r²SCAN+rVV10 gives tetragonal AlPt2Ta (P4/mmm) an energy of formation of -0.8 eV/atom.
DFT-PBEsol gives cubic SnPtLuLi (F-43m) a lowest optical phonon at the zone centre (negative if imaginary) of 124.5 cm⁻¹, a mean electronic relative permittivity of 19.01, a long-wavelength refractive index (mean over directions) of 4.361 and a birefringence (extraordinary less ordinary index) of 0.000.
PET-MAD-S 1.6 (machine-learned potential) gives SnGe3C2 (P3m1) (at 7.5 GPa) a lowest optical phonon at the zone centre (negative if imaginary) of 81.16 cm⁻¹.
SevenNet-0 (machine-learned potential) gives orthorhombic MoHfGe (Pnma) (remark: without LO-TO splitting) a top optical phonon of 239 cm-1.